Within DFT (r2SCAN), an O atom (bonded to 2 In, 1 Ga and 1 Zn; to 1 In, 1 Ga and 1 Zn without the defect; 2.86 Å from the defect) at an O vacancy with one H 2.6 Å away (charge -1; as H on metal; the missing O was bonded to 1 In, 1 Ga and 2 Zn; the metals nearest to the vacant site are Ga at 1.6 Å, In at 1.7 Å, Zn at 2.2 Å, Zn at 2.3 Å and Zn at 3.6 Å) in amorphous In-Ga-Zn oxide (In:Ga:Zn = 2:1:1) (remark: not checked against measurements; a learned potential made the glass; metals trap two of the electrons, and in HSE06 such forms are almost never as stable as charge +1; without the cell's charged background, about 0.2 eV higher per unit of positive charge; with the core hole its sign may differ) is found to have an initial-state chemical shift of the O 1s binding energy from its mean in the defect-free film of -0.07 eV and an O 1s binding energy shift in the initial-state approximation, relative to the same atom without the defect of 0.06 eV. The band of the antisymmetric Hf-Cl stretch of Cl bonded to Hf (one mode per cell) at the reacting site after the step HfCl4 → HfCl3* + Cl* on bare monoclinic WO3(001) (1.1 nm² cell) was studied in r²SCAN+rVV10 (remark: the product may have lower forms), where its mean length of the bonds involved in the stretch equals 2.302 Å and its Cartesian force constant of the bonded pair projected onto the bond axis equals 15.8 eV/Å².